* TlCl<sub>2</sub>Br in Cm: HSE06+D3 mean distance from Tl to its 6 nearest neighbours 2.652 Å